- the reaction NH3* + F* → NH2* + HF* on Si-terminated HfSi(210) (axes b < c < a): rev-vdW-DF2 N-H distance in the transition state (breaking bond) 2.08 Å, H-F distance in the transition state (forming bond) 0.98 Å, magnitude of the transition state's imaginary frequency (rigid slab) 185 cm-1, net Bader charge on the adsorbate in the transition state -0.71 e, zero-point correction to the forward barrier -0.09 eV
- (001)-oriented polar orthorhombic Hf₀.₅Zr₀.₅O₂ (space group Pca2_1) between short-circuited (110)-oriented tungsten electrodes, 8 cation planes thick, ordered alloy, bcc W strained to fit the film, abrupt single-domain model, polarization counted from cubic fluorite, with Sc in place of all the outermost cations and 1/2 O removed for each outermost cation at its top interface, polarized away from the top interface, at the interface that the polarization points toward: r²SCAN+rVV10 (remark: not checked against measurements) areal density of contacts from the film's O to the electrode's W 8.8 per nm², shortest length of contacts from the film's O to the electrode's W 2.01 Å, mean length of contacts from the film's O to the electrode's W 2.08 Å, areal density of contacts from the film's Zr to the electrode's W 15.1 per nm², shortest length of contacts from the film's Zr to the electrode's W 2.84 Å, mean length of contacts from the film's Zr to the electrode's W 3.28 Å
- cubic GaSb (gallium antimonide) (F4̄3m), stretched along [111] with all other stress components relaxed to a constant 4 GPa hydrostatic pressure, stress and strain in excess of their hydrostatic values: r²SCAN shortest Ga-Sb distance (among the unstrained crystal's neighbours, at the highest stress) 2.64 Å, longest Ga-Sb distance (among the unstrained crystal's neighbours, at the highest stress) 3.02 Å
- Ca,W-codoped polar orthorhombic ZrO₂ (Pca2₁) with 6.25% Ca and 6.25% W on the cation sites, fully relaxed, one Zr₂₈Ca₂W₂O₆₄ SQS, uniform switching through the tetragonal P4_2/nmc structure: r²SCAN+rVV10 mean travel of the anions relative to the cations 0.561 Å, effective charge of an anion over its travel -1.98 e